First-principles data

r2SCAN predicts that K3BF6 (Fm-3m, #225) (remark: without LO-TO splitting) has an ω_max(Γ) of 612 cm⁻¹. r²SCAN+rVV10 predicts that Zn2GeSiSb4 (I-4) (remark: without LO-TO splitting) has an ω_max(Γ) of 337 cm⁻¹.